Computed values

crystal; space group; functional; remark; net magnetization [μ_B/atom]
ScNi2Pd4; Pmma; r²SCAN; the magnetic order is undecided; 0.22
Zn2WO5; C2221; r²SCAN; -; 0.00
ordered GaAs0.8P0.2; I-4m2; r2SCAN+rVV10; -; 0.00
VCrGaN; P63mc; r²SCAN; -; 0.00
Cr5C2Se; R-3m; r²SCAN; -; 0.00
Ni2MnGeO6; P63/mcm; r2SCAN+U; -; 0.00
ZrVGe2; Pnnm; r²SCAN; the magnetic order is undecided; 0.11
U2NiIr3; P63/mmc; r²SCAN; -; 0.61
Zr2RuO6; P42/mnm; r²SCAN; -; 0.00
(N3S4)(NO3); P21/c; rev-vdW-DF2; -; 0.00
WO2Cl2; Pmc21; r2SCAN+U+rVV10; -; 0.00
K3SrV3O3H9F23; P3; HSE; -; 0.00
GaRuO4; I41md; HSE; -; 0.00
TaCo3; I4/mmm; r²SCAN; -; 0.65
Mg3GeO5; C2/m; r²SCAN; -; 0.00
Al3VO6; R3; r2SCAN+U; -; 0.00
Ge2SiO6; I-42d; HSE; -; 0.00
Cu4(SO4)Te; P-1; r2SCAN+rVV10; -; 0.00
VCo3Be2; P-3m1; r²SCAN; -; 0.00
K4(CN)2S; Pbam; r²SCAN; -; 0.00
YInHfTe5; P21/c; r2SCAN+rVV10; -; 0.00
GaSe; P21/c; vdW-DF-cx; -; 0.00
SrMnGa2O6; C2/m; r2SCAN+U; -; 0.00
AgI; P-421m; r2SCAN+rVV10; -; 0.00